Relaxed structures from a DFT study of interstitial H at the threading screw (c-type) dislocation in AlN (P63mc)

They can include metastable forms and reference structures, such as a clean host or a free molecule. Learned potentials proposed many of the starting structures, and made any amorphous part.

The defect in the dipole's cell (Al336HN336, net moment 1 μB), relaxed in r2SCAN:
673
Lattice="17.0646 -18.8737 2.4891 20.2065 18.8737 -2.4891 0 0 9.9566" pbc="T T T"
N 26.647 11.687 -1.415
N 17.375 11.678 -1.309
N 15.83 14.344 -1.264
N 20.463 11.69 -1.192
N 23.556 11.695 -1.229
N 18.914 14.401 -1.067
Al 14.228 9.894 -1.017
N 22.012 14.402 -1.03
Al 26.67 9.883 -0.876
Al 15.8 7.224 -0.824
Al 25.112 7.193 -0.763
Al 17.352 9.882 -0.756
Al 15.791 12.543 -0.797
N 20.455 17.103 -0.761
Al 18.901 7.188 -0.651
Al 23.563 9.887 -0.691
Al 25.123 12.579 -0.669
Al 17.347 4.504 -0.565
Al 23.569 4.487 -0.552
Al 22.009 7.186 -0.632
Al 20.457 9.883 -0.649
Al 18.904 12.577 -0.601
Al 22.013 12.581 -0.561
Al 20.454 4.494 -0.484
Al 17.345 15.256 -0.461
Al 20.46 15.271 -0.359
N 34.343 1.803 -0.201
N 4.912 4.508 -0.099
Al 1.799 0.885 0.114
Al 4.899 0.886 0.103
N 7.98 4.62 0.1
Al 14.116 -0.92 0.193
Al 26.524 -0.936 0.198
Al 35.951 0.879 0.175
N 31.095 1.781 0.249
N 9.335 2.08 0.177
N 32.835 4.509 0.245
Al 7.942 0.931 0.256
Al 32.779 0.88 0.361
N 9.599 7.215 0.401
Al 15.768 -3.578 0.488
Al 25.065 -3.598 0.485
Al 6.455 3.6 0.488
N 11.159 9.909 0.542
N 11.068 -4.498 0.603
Al 29.588 -1.503 0.571
N 11.159 4.51 0.587
N 29.765 -4.499 0.679
Al 11.065 1.505 0.675
N 29.706 4.524 0.672
Al 12.667 -3.525 0.824
Al 7.98 6.356 0.808
N 12.71 7.213 0.759
Al 26.595 -6.346 0.875
Al 28.043 -3.769 0.901
Al 9.449 3.778 0.885
N 28.183 7.202 0.87
N 14.258 9.914 0.885
N 12.874 1.966 1.035
Al 31.305 3.587 0.954
N 26.632 9.883 1.024
N 7.982 -4.481 1.061
N 28.114 1.844 1.108
N 26.588 4.525 1.078
N 14.281 4.558 1.092
N 15.816 7.216 1.076
N 25.073 7.201 1.134
N 17.362 9.901 1.142
N 15.809 12.609 1.097
Al 11.134 -6.282 1.182
N 31.384 -1.905 1.154
N 9.567 -1.73 1.229
Al 11.119 6.311 1.166
N 18.901 7.183 1.249
N 23.54 9.9 1.209
N 25.093 12.599 1.234
Al 9.573 -8.987 1.32
Al 29.732 -6.285 1.278
N 17.345 4.475 1.335
Al 29.775 6.3 1.283
N 21.992 7.184 1.269
Al 12.673 9.007 1.319
N 20.452 9.893 1.251
N 18.911 12.603 1.297
N 22.001 12.602 1.339
N 4.906 -4.474 1.357
N 20.441 4.472 1.418
N 23.535 4.477 1.351
N 17.366 15.307 1.431
Al 9.569 -3.613 1.516
N 6.433 -1.772 1.538
N 25.073 1.773 1.515
Al 28.171 3.667 1.518
Al 28.221 8.988 1.464
Al 14.218 11.703 1.488
N 20.458 15.301 1.539
Al 8.02 -6.297 1.555
N 15.769 1.75 1.57
N 21.986 1.768 1.647
Al 12.704 3.686 1.556
Al 14.236 6.348 1.573
Al 26.65 6.314 1.62
Al 15.785 9.011 1.626
Al 31.308 -3.64 1.659
N 3.354 -1.769 1.687
N 34.398 -1.764 1.696
N 18.879 1.768 1.652
Al 25.104 8.988 1.713
Al 26.656 11.654 1.668
Al 29.591 1.088 1.778
Al 17.334 6.297 1.808
Al 23.553 6.291 1.841
Al 18.895 8.986 1.802
Al 22.003 8.985 1.832
Al 17.344 11.686 1.766
Al 23.559 11.683 1.849
Al 15.777 14.385 1.782
Al 6.474 -3.607 1.925
Al 15.772 3.608 1.907
Al 25.103 3.605 1.917
Al 20.446 6.289 1.901
Al 20.453 11.68 1.884
N 17.298 -0.93 1.978
N 20.414 -0.925 1.957
N 23.502 -0.933 1.97
N 1.796 0.924 2.014
N 4.901 0.932 2.009
Al 18.9 14.373 2.012
Al 22.011 14.375 2.048
Al 3.364 -3.601 2.092
N 14.092 -0.975 2.113
N 26.509 -0.941 2.055
N 29.281 -0.697 2.146
N 7.947 0.946 2.122
N 35.948 0.927 2.07
Al 18.884 3.599 2.06
Al 21.996 3.596 2.063
N 18.868 -3.612 2.245
Al 7.886 -0.881 2.231
Al 10.672 -0.705 2.21
Al 14.138 0.948 2.181
Al 26.587 0.896 2.158
N 18.863 -14.378 2.349
N 21.98 -3.616 2.253
Al 32.778 -0.973 2.338
Al 17.317 0.91 2.323
Al 20.433 0.909 2.344
Al 23.54 0.908 2.311
N 32.778 0.937 2.262
Al 20.458 17.067 2.309
N 20.427 -6.297 2.428
N 15.751 -3.617 2.383
N 25.091 -3.622 2.391
Al 1.805 -0.91 2.401
Al 4.898 -0.909 2.35
Al 35.962 -0.913 2.417
N 10.979 1.011 2.442
N 6.473 3.625 2.394
N 15.739 -14.381 2.454
N 17.313 -11.691 2.527
N 20.424 -11.68 2.49
N 18.872 -8.991 2.52
N 21.979 -8.979 2.548
N 17.318 -6.3 2.487
N 23.543 -6.304 2.519
N 23.522 -11.643 2.606
N 15.767 -9.001 2.637
Al 18.865 -1.781 2.648
N 14.201 -11.677 2.708
N 25.101 -8.989 2.729
N 14.209 -6.337 2.691
N 12.638 -3.678 2.729
N 28.18 -3.642 2.749
Al 15.74 -1.767 2.72
Al 21.965 -1.783 2.652
H 30.108 -0.808 2.723
Al 3.352 1.782 2.692
N 9.553 3.704 2.744
N 8.025 6.333 2.708
N 26.651 -6.309 2.774
Al 25.031 -1.779 2.752
Al 6.435 1.789 2.784
Al 34.399 1.758 2.845
N 31.32 3.715 2.836
Al 17.315 -15.296 2.902
Al 20.42 -15.294 2.87
N 12.645 -8.989 2.892
Al 20.426 -4.479 2.897
Al 18.875 -12.598 3.045
N 11.082 -11.673 3.007
Al 17.327 -4.478 2.959
Al 23.528 -4.483 2.973
Al 28.032 -1.779 2.982
Al 4.907 4.488 2.976
Al 14.208 -15.299 3.088
Al 21.97 -12.584 3.085
Al 20.426 -9.887 3.108
Al 18.88 -7.185 3.066
Al 21.975 -7.176 3.087
N 11.086 -6.299 3.083
Al 9.492 1.859 3.051
N 11.16 6.285 3.066
Al 15.773 -12.598 3.154
Al 17.333 -9.899 3.15
Al 23.515 -9.865 3.22
N 9.536 -8.985 3.219
Al 15.791 -7.204 3.194
N 29.784 -6.234 3.181
Al 14.243 -4.536 3.174
Al 7.976 4.53 3.23
N 29.74 6.308 3.183
N 12.712 8.98 3.219
Al 14.231 -9.889 3.334
Al 25.073 -7.188 3.265
Al 26.61 -4.495 3.252
Al 12.726 -1.955 3.315
Al 32.907 4.549 3.301
Al 12.673 -12.579 3.403
N 9.426 -3.719 3.385
Al 31.411 1.981 3.42
N 28.084 3.734 3.4
N 28.193 8.994 3.364
N 14.269 11.682 3.385
Al 26.636 -9.866 3.471
Al 12.681 -7.199 3.481
N 7.959 -6.325 3.455
N 12.671 3.53 3.453
N 14.25 6.278 3.468
N 26.609 6.332 3.521
Al 9.566 7.201 3.471
N 15.81 8.981 3.524
Al 11.124 -9.89 3.629
Al 28.19 -7.165 3.579
N 31.33 -3.45 3.585
N 29.686 1.4 3.599
N 25.083 8.996 3.613
Al 11.126 9.899 3.62
N 26.639 11.673 3.569
Al 11.103 -4.511 3.669
Al 11.075 4.504 3.685
Al 29.757 4.506 3.746
N 17.349 6.27 3.707
N 23.536 6.276 3.744
N 18.911 8.972 3.701
N 22.001 8.982 3.733
N 17.38 11.672 3.66
N 23.554 11.699 3.749
N 15.861 14.362 3.667
Al 9.569 -7.205 3.84
Al 29.708 -4.434 3.772
N 6.431 -3.573 3.834
N 10.965 -1.365 3.803
N 15.787 3.565 3.798
N 25.074 3.574 3.825
N 20.447 6.271 3.801
Al 12.664 7.197 3.848
N 20.465 11.687 3.785
Al 28.215 7.202 3.941
N 18.928 14.389 3.913
N 22.02 14.402 3.949
N 3.344 -3.571 3.992
N 26.585 0.863 4.017
N 18.887 3.572 3.958
N 21.984 3.57 3.962
Al 14.227 9.888 3.964
N 7.905 -0.863 4.078
N 14.128 0.868 4.095
Al 28.022 2.009 4.127
Al 14.2 4.491 4.146
Al 26.664 9.877 4.107
Al 7.971 -4.591 4.178
Al 9.289 -2.051 4.209
N 4.884 -0.875 4.25
N 17.311 0.877 4.216
N 20.431 0.879 4.243
N 23.531 0.873 4.212
Al 26.616 4.575 4.199
Al 15.778 7.192 4.153
Al 25.093 7.213 4.219
Al 17.347 9.873 4.218
Al 15.806 12.551 4.159
N 20.489 17.103 4.21
N 1.8 -0.878 4.299
N 32.823 -0.867 4.264
N 35.97 -0.873 4.308
Al 12.464 1.769 4.251
Al 18.89 7.182 4.325
Al 21.999 7.188 4.347
Al 20.452 9.88 4.329
Al 23.556 9.894 4.288
Al 25.122 12.582 4.31
Al 4.907 -4.502 4.436
Al 17.317 4.493 4.41
Al 23.546 4.494 4.429
Al 18.908 12.569 4.378
Al 22.013 12.582 4.418
N 18.894 -1.811 4.547
Al 20.438 4.492 4.494
Al 17.369 15.251 4.511
N 15.806 -1.823 4.615
N 22.007 -1.812 4.553
N 3.376 1.809 4.593
Al 15.712 1.804 4.59
Al 25.105 1.795 4.622
Al 20.472 15.27 4.615
Al 6.436 -1.806 4.675
N 25.144 -1.811 4.656
Al 31.319 -1.83 4.684
Al 34.408 -1.811 4.726
N 6.514 1.811 4.685
Al 18.869 1.805 4.722
Al 21.992 1.802 4.726
N 34.433 1.815 4.747
N 17.312 -15.265 4.802
N 20.425 -15.262 4.77
N 20.443 -4.499 4.798
N 28.322 -1.869 4.83
Al 3.353 -1.808 4.771
N 18.877 -12.58 4.945
N 17.333 -4.507 4.858
N 23.568 -4.502 4.876
N 9.693 1.862 4.907
N 4.936 4.499 4.879
N 14.198 -15.267 4.983
N 21.986 -12.569 4.986
N 20.436 -9.884 5.009
N 18.885 -7.196 4.966
N 21.997 -7.187 4.988
Al 20.448 -0.884 5.035
N 15.762 -12.579 5.054
N 17.329 -9.898 5.05
N 23.545 -9.871 5.119
N 15.79 -7.227 5.093
N 14.268 -4.613 5.069
N 26.701 -4.513 5.143
N 12.915 -2.073 5.148
Al 17.351 -0.882 5.05
Al 23.563 -0.881 5.057
Al 26.764 -0.929 5.145
Al 1.82 0.885 5.093
Al 4.935 0.882 5.092
N 8.055 4.519 5.121
Al 17.31 -17.094 5.21
N 14.213 -9.876 5.233
N 25.115 -7.197 5.162
Al 14.309 -0.925 5.22
Al 8.127 0.925 5.186
Al 35.992 0.882 5.154
N 32.893 4.592 5.203
N 12.661 -12.533 5.295
Al 18.892 -3.577 5.324
Al 21.997 -3.579 5.33
N 31.519 2.039 5.258
Al 18.874 -14.395 5.427
N 26.673 -9.88 5.369
N 12.651 -7.203 5.383
Al 15.795 -3.594 5.449
Al 32.931 0.919 5.372
N 9.61 7.197 5.369
Al 15.774 -14.397 5.532
N 11.094 -9.883 5.529
N 28.245 -7.191 5.476
Al 20.436 -6.276 5.507
Al 25.107 -3.58 5.477
Al 6.478 3.583 5.482
N 11.158 9.884 5.519
Al 17.333 -11.698 5.604
Al 20.426 -11.687 5.568
Al 18.884 -8.985 5.597
Al 21.977 -8.973 5.629
Al 17.343 -6.285 5.562
Al 23.54 -6.277 5.601
N 11.091 -4.5 5.567
Al 29.829 1.284 5.648
N 11.178 4.505 5.578
Al 23.514 -11.666 5.693
Al 15.798 -9.001 5.718
N 9.54 -7.197 5.74
N 29.842 -4.479 5.668
Al 11.188 -1.494 5.652
N 29.743 4.513 5.653
N 12.706 7.194 5.745
Al 14.241 -11.669 5.785
Al 25.083 -8.981 5.806
Al 14.271 -6.346 5.784
Al 26.644 -6.285 5.844
Al 28.209 -3.511 5.827
Al 9.579 3.533 5.805
Al 8.018 6.298 5.779
N 28.187 7.21 5.842
Al 12.802 -3.769 5.857
N 14.262 9.883 5.863
Al 12.681 -8.992 5.97
N 9.378 -1.957 6.021
N 28.062 1.908 5.963
Al 31.41 3.721 5.991
N 14.269 4.488 6.029
N 15.812 7.189 6.049
N 26.645 9.903 6.006
Al 11.125 -11.676 6.09
Al 11.132 -6.299 6.147
N 7.97 -4.548 6.082
N 26.619 4.533 6.099
N 25.082 7.206 6.119
N 17.374 9.868 6.117
N 15.856 12.527 6.059
N 12.683 1.74 6.192
Al 11.115 6.288 6.156
Al 29.777 6.305 6.246
N 18.906 7.173 6.226
N 21.999 7.181 6.249
N 20.459 9.887 6.23
N 23.547 9.903 6.188
N 25.107 12.609 6.209
Al 9.575 -8.99 6.297
Al 29.74 -6.27 6.26
N 4.907 -4.468 6.335
N 17.347 4.476 6.313
N 23.547 4.468 6.33
Al 12.674 8.989 6.297
N 18.924 12.588 6.279
N 22.011 12.602 6.318
N 20.449 4.469 6.396
Al 28.228 8.996 6.442
N 17.386 15.282 6.419
Al 9.548 -3.676 6.541
N 31.516 -1.827 6.52
N 25.125 1.735 6.526
N 15.818 1.776 6.495
Al 12.681 3.62 6.484
Al 28.208 3.636 6.53
Al 14.23 6.301 6.527
Al 14.236 11.669 6.454
N 20.475 15.299 6.514
Al 8.014 -6.338 6.558
N 34.507 -1.783 6.624
N 6.484 -1.743 6.571
N 18.899 1.769 6.624
N 22.007 1.763 6.628
Al 26.662 6.324 6.611
Al 15.788 8.986 6.599
Al 26.68 11.686 6.646
Al 31.353 -3.69 6.687
N 3.376 -1.765 6.672
Al 25.113 8.998 6.693
Al 17.369 11.642 6.746
Al 17.338 6.293 6.786
Al 23.562 6.286 6.82
Al 18.906 8.972 6.781
Al 22.012 8.983 6.81
Al 23.572 11.688 6.827
Al 15.857 14.257 6.791
Al 6.481 -3.602 6.904
N 20.449 -0.926 6.935
Al 15.779 3.61 6.884
Al 25.122 3.589 6.891
Al 20.452 6.285 6.88
Al 20.467 11.675 6.864
N 17.347 -0.929 6.955
N 23.57 -0.938 6.951
N 1.818 0.925 6.994
N 4.943 0.934 6.988
Al 18.892 3.599 7.035
Al 22.006 3.593 7.042
Al 18.925 14.361 6.988
Al 22.028 14.375 7.026
N 17.323 -17.064 7.112
Al 3.372 -3.598 7.074
N 26.782 -1.018 7.06
N 14.304 -0.938 7.085
Al 26.737 0.906 7.12
N 35.974 0.926 7.06
N 8.152 0.98 7.107
N 18.886 -3.612 7.225
N 21.999 -3.618 7.229
Al 8.117 -0.942 7.176
Al 30.276 -0.623 7.199
Al 11.573 0.725 7.177
Al 14.363 0.889 7.193
N 32.887 0.915 7.248
N 18.878 -14.378 7.328
Al 4.939 -0.906 7.333
Al 17.356 0.912 7.296
Al 20.453 0.908 7.321
Al 23.571 0.903 7.295
Al 20.487 17.062 7.296
N 15.763 -14.37 7.432
N 20.436 -6.3 7.407
N 15.776 -3.62 7.355
N 25.117 -3.635 7.37
N 11.278 -0.992 7.411
Al 1.831 -0.909 7.381
Al 33.056 -0.916 7.363
Al 36.022 -0.915 7.402
N 6.493 3.62 7.378
N 17.323 -11.686 7.505
N 20.435 -11.685 7.47
N 18.879 -8.993 7.498
N 21.988 -8.989 7.528
N 17.328 -6.302 7.463
N 23.55 -6.307 7.5
N 23.545 -11.677 7.589
N 15.775 -8.992 7.617
Al 18.896 -1.782 7.629
Al 22.001 -1.785 7.626
N 14.221 -11.65 7.685
N 25.104 -9.004 7.703
N 14.226 -6.323 7.685
N 26.66 -6.344 7.734
N 12.697 -3.694 7.716
N 28.235 -3.701 7.728
Al 15.815 -1.784 7.741
Al 25.122 -1.783 7.69
N 29.785 1.076 7.661
Al 3.377 1.783 7.667
Al 6.506 1.771 7.719
N 9.608 3.685 7.711
N 8.037 6.34 7.671
Al 20.436 -15.295 7.848
Al 17.33 -15.294 7.88
N 12.649 -8.979 7.87
Al 17.342 -4.484 7.933
Al 20.439 -4.48 7.875
Al 34.426 1.778 7.853
N 31.331 3.666 7.881
Al 14.229 -15.281 8.049
Al 18.883 -12.597 8.024
N 11.093 -11.659 7.992
Al 18.887 -7.186 8.044
N 11.091 -6.274 8.048
Al 23.539 -4.483 7.954
Al 12.758 -1.848 8.017
Al 4.917 4.48 7.958
Al 15.782 -12.589 8.13
Al 21.981 -12.594 8.066
Al 17.338 -9.896 8.13
Al 20.431 -9.89 8.087
Al 21.981 -7.182 8.066
N 11.163 6.305 8.057
N 29.74 6.295 8.147
Al 23.525 -9.887 8.196
N 9.54 -8.967 8.198
Al 15.802 -7.198 8.181
Al 25.076 -7.203 8.235
N 29.783 -6.306 8.161
Al 14.273 -4.52 8.201
Al 26.625 -4.537 8.187
Al 28.152 -1.957 8.246
Al 31.299 1.845 8.245
Al 8.004 4.541 8.16
N 12.712 8.99 8.197
Al 14.239 -9.872 8.315
Al 9.52 1.963 8.3
Al 32.914 4.518 8.311
N 28.196 8.987 8.341
Al 12.702 -12.538 8.386
Al 26.634 -9.887 8.446
N 9.58 -3.518 8.439
N 28.192 3.562 8.43
N 12.822 3.727 8.354
N 14.29 6.333 8.428
N 14.263 11.684 8.357
Al 12.685 -7.188 8.454
N 8 -6.268 8.453
N 31.451 -3.782 8.534
N 26.642 6.288 8.506
Al 9.567 7.202 8.454
N 15.819 9 8.5
Al 11.127 -9.877 8.61
Al 28.184 -7.197 8.56
Al 11.146 4.516 8.643
N 25.095 8.987 8.591
Al 11.122 9.891 8.599
Al 11.176 -4.493 8.665
Al 29.752 -4.526 8.746
N 29.916 -1.401 8.748
Al 29.781 4.512 8.736
N 17.361 6.281 8.689
N 23.548 6.269 8.719
N 18.915 8.977 8.683
N 22.006 8.98 8.711
Al 9.587 -7.186 8.831
N 6.463 -3.558 8.795
N 11.282 1.378 8.777
N 15.817 3.579 8.794
N 25.094 3.556 8.785
N 20.456 6.272 8.78
Al 12.68 7.211 8.815
N 18.906 3.573 8.934
N 22 3.569 8.94
Al 28.225 7.195 8.927
N 3.365 -3.57 8.972
N 26.703 0.832 9.028
N 14.34 0.871 9.04
Al 8.053 -4.483 9.136
N 8.126 -0.861 9.091
Al 28.354 1.778 9.123
Al 26.668 4.498 9.148
Al 14.28 4.597 9.144
Al 9.795 -1.761 9.247
N 4.941 -0.873 9.226
N 32.985 -0.891 9.211
N 17.364 0.878 9.196
N 20.451 0.878 9.22
N 23.559 0.871 9.189
Al 12.959 2.059 9.179
Al 31.577 -2.065 9.265
N 1.824 -0.879 9.28
N 36.005 -0.884 9.302
Al 4.938 -4.491 9.411
N 18.859 -1.81 9.529
N 21.964 -1.818 9.523
Al 6.544 -1.799 9.591
N 15.725 -1.808 9.642
N 25.03 -1.843 9.577
N 3.348 1.811 9.566
N 6.44 1.828 9.615
Al 15.816 1.81 9.63
Al 25.16 1.794 9.569
N 20.436 -15.262 9.747
Al 3.391 -1.805 9.743
Al 18.902 1.808 9.708
Al 22.014 1.803 9.702
N 17.32 -15.263 9.78
N 17.304 -4.5 9.836
N 20.422 -4.501 9.775
Al 34.467 -1.83 9.758
N 18.876 -12.579 9.924
N 18.871 -7.193 9.946
N 23.531 -4.515 9.854
N 12.544 -1.855 9.875
N 14.206 -15.264 9.952
N 15.762 -12.576 10.032
N 21.988 -12.576 9.966
N 17.32 -9.89 10.03
N 20.43 -9.886 9.988
N 21.981 -7.193 9.965
Al 17.309 -0.879 10.04
Al 20.419 -0.885 10.013
Al 23.505 -0.887 10.023
N 23.535 -9.882 10.093
N 15.763 -7.199 10.078
N 25.083 -7.233 10.135
N 26.591 -4.63 10.082
N 14.187 -4.514 10.092
N 27.901 -2.107 10.067
Al 17.328 -17.091 10.192
N 14.206 -9.876 10.215
N 12.66 -12.555 10.286
N 26.666 -9.885 10.349
Al 18.872 -3.577 10.302
Al 21.973 -3.581 10.309
Al 18.88 -14.395 10.405
N 12.637 -7.194 10.352
Al 15.777 -14.394 10.507
Al 20.427 -11.689 10.546
N 11.092 -9.883 10.508
N 28.223 -7.203 10.464
Al 17.329 -6.278 10.545
Al 20.425 -6.277 10.485
Al 17.33 -11.693 10.583
Al 18.878 -8.984 10.576
Al 21.972 -8.978 10.605
Al 23.523 -6.288 10.574
Al 23.516 -11.672 10.663
Al 15.785 -8.986 10.697
N 9.543 -7.189 10.728
Al 14.238 -11.674 10.767
Al 25.069 -9 10.784
Al 14.229 -6.292 10.757
Al 12.677 -8.983 10.948
Al 11.123 -11.679 11.064
N 17.293 -17.066 12.092
